AuAg3Pd4 (space group R-3m) was studied in DFT (LDA) (remark: doubtful: it includes the strain energy of another functional's geometry), where its E_mix (ref. PdAg and PdAu, both R-3m) equals -11.15 meV/atom.